First-principles data

With r²SCAN, we obtain for Nb6RhW (I4/mmm) an absorption of a small sphere in water (400 to 700 nm) of 11 μm²/μm³ and an absorption of a small sphere in water (700 to 1350 nm) of 3.0 μm²/μm³.
With r²SCAN, we obtain for O2PdRh delafossite an absorption of a small sphere in water (400 to 700 nm) of 16 μm²/μm³ and an absorption of a small sphere in water (700 to 1350 nm) of 7.5 μm²/μm³.
With r²SCAN, we obtain for SrPd2Au4 (I4/mmm) an absorption of a small sphere in water (400 to 700 nm) of 19 μm²/μm³ and an absorption of a small sphere in water (700 to 1350 nm) of 5.0 μm²/μm³.
Calculations on Nb2RhIr3 (Cmmm) with r²SCAN yield an absorption of a small sphere in water (400 to 700 nm) of 6.6 μm²/μm³ and an absorption of a small sphere in water (700 to 1350 nm) of 2.7 μm²/μm³.
With r²SCAN, we obtain for Al7Ca2Zn (P-4m2) an absorption of a small sphere in water (400 to 700 nm) of 7.9 μm²/μm³ and an absorption of a small sphere in water (700 to 1350 nm) of 4.7 μm²/μm³.
Calculations on IrNiTaZn (F-43m) with r²SCAN yield an absorption of a small sphere in water (400 to 700 nm) of 8.9 μm²/μm³ and an absorption of a small sphere in water (700 to 1350 nm) of 5.5 μm²/μm³.
With r²SCAN, we obtain for Au5SrZn2 (Immm) an absorption of a small sphere in water (400 to 700 nm) of 27 μm²/μm³ and an absorption of a small sphere in water (700 to 1350 nm) of 3.1 μm²/μm³.
Calculations on Zr6AlSn2 (P-62m) with r²SCAN yield an absorption of a small sphere in water (400 to 700 nm) of 15 μm²/μm³ and an absorption of a small sphere in water (700 to 1350 nm) of 3.9 μm²/μm³.
Calculations on MgRu2Ta (P4/mmm) with r²SCAN yield an absorption of a small sphere in water (400 to 700 nm) of 9.1 μm²/μm³ and an absorption of a small sphere in water (700 to 1350 nm) of 7.9 μm²/μm³.
Calculations on BRu3 (Cmcm) with r²SCAN yield an absorption of a small sphere in water (400 to 700 nm) of 9.0 μm²/μm³ and an absorption of a small sphere in water (700 to 1350 nm) of 2.5 μm²/μm³.
Calculations on AgInTi4 (Cmmm) with r²SCAN yield an absorption of a small sphere in water (400 to 700 nm) of 14 μm²/μm³ and an absorption of a small sphere in water (700 to 1350 nm) of 3.9 μm²/μm³.
With r²SCAN, we obtain for Mg8SrZn4 (I4/mmm) an absorption of a small sphere in water (400 to 700 nm) of 9.8 μm²/μm³ and an absorption of a small sphere in water (700 to 1350 nm) of 2.4 μm²/μm³.